- (0 0 1) Ag2Te4O11 surface [P-1], terminated by half a plane of Te over Ag, from the bulk band edges: HSE06 hybrid DFT ionisation energy 6.6 eV
- (1 0 3) paraelectric Ta2Bi2SrO9 surface [I4/mmm], terminated by half a plane of SrO2 over TaO3, from the bulk band edges: r2SCAN meta-GGA ionisation energy 5.8 eV
- (0 0 1) SnCrCuS4 surface [Imma], terminated by Cu over Cr2S4, from the bulk band edges: HSE06 hybrid DFT ionisation energy 6.0 eV
- (10-17) CaSrO2 surface [R-3m], terminated by half a plane of Sr over O, from the bulk band edges: r2SCAN meta-GGA ionisation energy 3.5 eV
- BaLaCuSe3 [Pnma], (101) surface, ending in Cu over half a plane of Se and Se, from the bulk band edges: HSE06 hybrid DFT ionisation energy 5.9 eV
- HfW2O8 [P-3m1], (0001) surface, ending in O over W, from the bulk band edges: HSE06 hybrid DFT ionisation energy 10.2 eV
- (1 1 0) SnO surface [Cmce], terminated by O over Sn, pattern: 1 of 2 that end so, from the bulk band edges: HSE06 hybrid DFT ionisation energy 5.3 eV [expt.: SnO (P4/nmm): ionisation energy = 4.65 eV (film, p-type, measured in air, photoelectron spectroscopy in air)]
- (1 0 0) TeSe5 surface [C2], terminated by 2 Se over TeSe, from the bulk band edges: HSE06 hybrid DFT ionisation energy 5.4 eV
- (0 0 1) CaN2F2 surface [C2/m], terminated by N over N, from the bulk band edges: r²SCAN+rVV10 ionisation energy 9.2 eV
- (1110) Zn4CdO5 surface [I-4m2], terminated by Zn4CdO5 over Zn4CdO5, from the bulk band edges: HSE06 hybrid DFT ionisation energy 6.7 eV
- (0 1 0) MoCaO4 surface [C2/m], terminated by 2 O (out of 6 O) over Ca, half a plane of Mo, 4 O (out of 6 O) and Ca2Mo2O4, from the bulk band edges: HSE06 hybrid DFT ionisation energy 7.9 eV
- (1 0 0) Ca2P2S6 surface [P2_1/c], terminated by S over S and Ca, from the bulk band edges: HSE06 hybrid DFT ionisation energy 6.7 eV
- (10-10) Al3Ca3SbSi2O14 surface [P321], terminated by O over Ca, from the bulk band edges: r2SCAN meta-GGA ionisation energy 8.0 eV
- ZnFeF4 [Cmmm], (110) surface, ending in F over Zn, from the bulk band edges: r²SCAN+U ionisation energy 6.2 eV
- (0 0 1) ThSe2 surface [Pnma], terminated by Se over Th, from the bulk band edges: HSE06 hybrid DFT ionisation energy 5.0 eV
- InMoO4 [Cmmm], (010) surface, ending in O over InMoO2, from the bulk band edges: r²SCAN+U ionisation energy 6.3 eV
- (0 0 1) AlPt2Ti2Sb surface [I-42d], terminated by half a plane of Pt over Ti2AlSb, from the bulk band edges: HSE06 hybrid DFT ionisation energy 4.9 eV
- (1 1 0) vacancy-ordered double perovskite SnCs2Cl6 surface, terminated by 2 Cl over Cs2SnCl2, from the bulk band edges: r²SCAN+rVV10 ionisation energy 7.7 eV
- (1 0 0) Ca3C3Cl2 surface [Cmcm], terminated by Ca3C3Cl2 over Ca3C3Cl2, from the bulk band edges: HSE06 hybrid DFT ionisation energy 4.2 eV
- (2 1 0) rock-salt CaSe surface, terminated by CaSe over CaSe, from the bulk band edges: r²SCAN+rVV10 ionisation energy 5.0 eV
- CaScO(BO3) [Pnma], (110) surface, ending in half a plane of O over O, from the bulk band edges: r2SCAN meta-GGA ionisation energy 5.5 eV
- (0 1 0) AlInCu2SeS3 surface [P1], terminated by Se over In, from the bulk band edges: r2SCAN meta-GGA ionisation energy 5.3 eV
- (0 1 0) GaP3O9 surface [P2_1/c], terminated by O over PO, from the bulk band edges: r2SCAN meta-GGA ionisation energy 9.8 eV
- (1 1 0) MgF2 surface [Pbcn], terminated by F over Mg, from the bulk band edges: r2SCAN meta-GGA ionisation energy 9.2 eV